Calculated properties

clean p(2×2)-reconstructed Ge(100) surface with asymmetric (buckled) dimers after uptake of 9.4 Cl atoms/nm², removal of one surface atom as GeCl2(g), cell area 1.28 nm² | RPBE//r2SCAN+rVV10 (remark: not checked against measurements; a rebuilt layer, which a real surface needn't reach; an upper bound) | lowest removal energy found among the sites, with any ligands supplied by the surface: -0.66 eV
GaN(10-10), bare before modification, with each of 3.0 N per nm² replaced by 3 F, removal of one surface atom as GaF3(g), cell area 0.99 nm² | HSE06//r2SCAN+rVV10 (remark: not checked against measurements; an upper bound) | lowest removal energy found among the sites, with any ligands supplied by the surface: 3.17 eV